Computed values

Calculations on Hf-site Cd (CdHf) in monoclinic HfO2 in P21/c (spin magnetic moments of 2 and 1 μB in charge states +2 and +1, respectively) with HISS + one-dimensional multiphonon theory with HSE06 coupling (remark: the same atoms are lower as another defect; the carrier changes its orbital on the way; the host also self-traps holes; from an extrapolated curve; such values missed their lab check badly, and real capture can be far faster) yield a direct multiphonon capture cross-section at 300 K (hole capture at charge +1) of 4.7e-18 cm².
Calculations on Ga-site Re (ReGa) in wurtzite GaN (spin magnetic moments of 1 and 0 μB in charge states +1 and 0, respectively) with DD-r2SCAN + one-dimensional multiphonon theory with HSE06 coupling (remark: other routes probably dominate; such values missed their lab check badly, and real capture can be far faster) yield a direct multiphonon capture cross-section at 300 K (electron capture at charge +1) of 1.4e-18 cm².
Calculations on a C self-interstitial (C_i) in 4H-SiC (net magnetization 2 μB (q = 0), 1 μB (q = -1), metastable geometry for q = 0) with HSE06 + one-dimensional multiphonon theory (remark: such values missed their lab check badly, and real capture can be far faster) yield a direct multiphonon capture cross-section at 300 K (electron capture at charge 0) of 9.9e-15 cm², a direct multiphonon capture cross-section at 150 K (electron capture at charge 0) of 1.6e-14 cm², a direct multiphonon capture cross-section at 450 K (electron capture at charge 0) of 7.3e-15 cm², a direct multiphonon capture coefficient at 300 K (electron capture at charge 0) of 2e-07 cm³/s and an activation energy of the capture cross-section near 300 K (electron capture at charge 0) of -0.02 eV.
With DD-r2SCAN + one-dimensional multiphonon theory with HSE06 coupling, we obtain for Si-site Mn (MnSi) in beta-Si3N4 in P63/m (spin magnetic moments of 2 and 3 μB in charge states +1 and 0, respectively) (remark: from an extrapolated curve; such values missed their lab check badly, and real capture can be far faster) a direct multiphonon capture cross-section at 300 K (hole capture at charge 0) of 5.9e-15 cm².